First-principles data

formula & symmetry & system & theory & result \\
\hline
intermetallic ZrFeIn5 & P4/mmm & - & r2SCAN meta-GGA & stiffness matrix element C11 133 GPa; stiffness matrix element C12 40.3 GPa; stiffness matrix element C13 61.6 GPa; stiffness matrix element C33 126 GPa; stiffness matrix element C44 36.1 GPa; stiffness matrix element C66 38.0 GPa \\
CrW2Se2S4 & R3m & - & r2SCAN+rVV10 & stiffness matrix element C11 208 GPa; stiffness matrix element C12 53.4 GPa; stiffness matrix element C13 10.3 GPa; stiffness matrix element C33 45.6 GPa; stiffness matrix element C44 13.3 GPa; stiffness matrix element C14 1.2 GPa \\
palladium indium iridium oxide (PdInIrO6) & P-31c & Mössbauer hyperfine parameters of 193Ir & r2SCAN meta-GGA & iridium isomer shift referenced to metallic iridium 0.01 mm/s \\
Ru2AlSi & P4/mmm & - & r2SCAN meta-GGA & reflection dip wavelength λ_dip 690 nm; reflectance at the dip 17 % \\
holmium iridium silicide (HoIrSi) & Pnma & - & r2SCAN meta-GGA & density of states at the Fermi energy including spin-orbit interaction 0.33 per eV per atom \\
cesium zinc fluoride (CsZnF4) & C2/c & - & r2SCAN shifted to the HSE06 gap & long-wavelength limit of the optical refractive index n_∞ 2.13; electronic dielectric constant 4.55; real part of the complex refractive index at 589 nm 3.25; long-wavelength refractive-index anisotropy 0.110; refractive-index anisotropy at 589 nm 2.786; absorption threshold for vertical transitions at α = 1 μm⁻¹ 1.87 eV \\
PbInSeI & R3m & - & r2SCAN+rVV10 & Se 4p electron count per atom (filled states) 4.6; centroid of the occupied Se 4p PDOS (E_VBM = 0) -3.07 eV; I 5p electron count per atom (filled states) 5.2; centroid of the occupied I 5p PDOS (E_VBM = 0) -3.10 eV \\
Mn2IrPt9 & P4/mmm & - & r2SCAN meta-GGA & mean atoms-in-molecules (AIM) basin volume for Mn 9.6 Å^3; mean atoms-in-molecules (AIM) basin volume for Ir 15.0 Å^3; mean atoms-in-molecules (AIM) basin volume for Pt 16.2 Å^3 \\
Ca3WO6 & P21/c & - & r2SCAN meta-GGA & B/G 1.90; v_l 6.59 km/s; transverse wave speed c_T 3.66 km/s; mean sound velocity v_m 4.08 km/s; T_D 519 K; minimum phonon thermal conductivity 1.4 W/m-K \\
C20H13ClO3 & P-1 & - & r2SCAN+rVV10 & principal EFG component V_zz at the Cl site 35.5 ×10²¹ V/m²; EFG asymmetry parameter η at the Cl site 0.13; absolute value of eQV_zz/h at the chlorine nucleus 70.2 MHz; highest Cl NQR frequency 35.2 MHz \\
rubidium platinum neptunium oxide (Rb2PtNpO6) & I4/mmm & - & r2SCAN meta-GGA & DOS at the Fermi level 0.23 per eV per atom \\
Na2BiAsSe4 & P2/m & - & r2SCAN+rVV10 & nearest-neighbour As–Se distance 2.75 Å; nearest-neighbour Bi–Se distance 2.91 Å; nearest-neighbour Na–Se distance 2.92 Å \\
Cu2AsPO7 & Cm & - & r2SCAN meta-GGA & bulk modulus 98 GPa \\
potassium plutonium tin selenide (K3Pu3SnSe8) & R-3m & - & r2SCAN+rVV10 & nearest-neighbour Sn–Se distance 2.79 Å; nearest-neighbour Pu–Se distance 2.91 Å; nearest-neighbour K–Se distance 3.28 Å \\
RbSrMnBr5 & C2/c & - & r2SCAN+U+rVV10 shifted to the HSE06 gap & absorption threshold for vertical transitions at α = 1 μm⁻¹ 5.08 eV; computed absorption onset relative to the band gap 0.12 eV; absorption threshold for vertical transitions at α = 10 μm⁻¹ 5.87 eV; α_direct at λ = 589 nm 0.00 per μm; limiting efficiency of a 0.5-micrometre-thick solar cell based on the direct absorption spectrum 0.0 % \\
strontium calcium rhodium oxide (SrCa2Rh3O8) & R3m & - & HSE06 hybrid DFT & largest magnitude of the magnetisation integrated over one Rh-centred atomic sphere 0.19 Bohr magnetons \\